{"formula": "the reaction BHCl2* → BHCl* + Cl* on Rh(211)", "xc": "harmonic transition-state theory on optB88-vdW//rev-vdW-DF2", "remark": "the same calculation in rev-vdW-DF2 missed its lab check on barriers", "log10 of the forward rate constant in s⁻¹ at 200 °C": 11.2, "log10 of the forward rate constant in s⁻¹ at 300 °C": 11.5, "log10 of the forward rate constant in s⁻¹ at 400 °C": 11.7, "log10(k_rev/s⁻¹) at 300 °C, per site at unit coverages": 2.9, "log10 of the reaction probability per gas-surface collision at 300 °C": 0.0}
{"formula": "gas-phase reaction Cu(iPr-amd) → Cu(CH3) + CH3CH(CH3)NC(CH3)NCHCH3", "case": "iPr-amd: N,N'-diisopropylacetamidinate", "xc": "PBE0-D3(BJ)", "remark": "not checked against measurements", "ΔrH(298 K) [kJ mol⁻¹]": 139.0, "reaction entropy at 298 K and 1 bar [J/(mol K)]": 179}
{"formula": "gas-phase dissociative electron attachment e⁻ + AlMeI2 → AlI2 + CH3⁻", "xc": "CCSD(T)//ωB97X-D3(BJ)", "remark": "not checked against measurements", "thermochemical threshold at 0 K [eV]": 3.36}
{"formula": "CCO adsorbed on Mo(110)", "xc": "r2SCAN+rVV10//rev-vdW-DF2", "remark": "the same calculation in rev-vdW-DF2 missed its lab check", "formation energy relative to CH₄(g), H₂O(g) and H₂(g) [eV]": 2.22}